r2SCAN predicts that Se-site As (site 2 of 3) in Mg₂CdSe₃ (space group Cc) (1 of 18 replaced) has a lattice constant a of 7.337 Å, a lattice constant b of 12.83 Å, a lattice constant c of 7.300 Å, a mean distance from the doped site to its 4 nearest neighbours of 2.626 Å and a change in volume per atom of 0.263 %.